Computed values

Formula & System & Method & Remark & Result \\
\hline
Cu-site Ge at the Al-terminated θ-CuAl₂(001)–BLG coincidence interface & one solute atom per 1.08 nm², matched at 3:20 surface cells, rotated by 15°, graphene strained by 3.5% and -0.4% & RPBE+D4 & not checked against measurements; an idealized interface, with no sites tried inside the graphene; its dispersion energy is unsure; its electronic state is unsure & minimum segregation energy over all sites, relative to a substitutional site in bulk CuAl₂ (negative if bound) -0.40 eV \\
Si substituting for Cu at the coincidence interface of Al-terminated θ-CuAl₂(001) with Ta-terminated WC-type TaN(0001) & solute at the most open of the Cu sites, 1.08 nm² of interface per solute, matching 3:15 surface unit cells, rotated 15°, TaN at 0.1% and -3.7% strain & r²SCAN & not checked against measurements; an idealized interface, with no sites tried inside the TaN & segregation energy from substitutional solution in the CuAl₂ bulk (negative when the solute is bound) -0.35 eV \\
Ta_Cu at the Al-terminated θ-CuAl₂(001)/O-terminated α-quartz SiO₂(0001) coincidence interface & areal solute density 1/1.08 nm⁻², commensurate 3:5 surface cells, θ = 15°, ε(SiO₂) = 3.5%, -0.4% & PBEsol & not checked against measurements; an idealized interface, with no sites tried inside the SiO2; the partner has distorted & minimum segregation energy over all sites, relative to a substitutional site in bulk CuAl₂ (negative if bound) -1.01 eV \\
Ru substituting for Al at the coincidence interface of Al-terminated θ-CuAl2(001) with Ti(0001) & areal solute density 1/1.08 nm⁻², commensurate 3:15 surface cells, θ = 15°, ε(Ti) = 0.1%, -3.6% & PBEsol & not checked against measurements; an idealized interface, with no sites tried inside the Ti; the partner has distorted; the interface was relaxed in a higher electronic state & minimum segregation energy over all sites, relative to a substitutional site in bulk CuAl₂ (negative if bound) -1.06 eV \\
Ta substituting for Al at the (211) twin boundary in θ-CuAl2 & substituting on the most open Al site, one solute atom per 0.74 nm² & r²SCAN & not checked against measurements & segregation energy from substitutional solution in the CuAl₂ bulk (negative when the solute is bound) 0.01 eV \\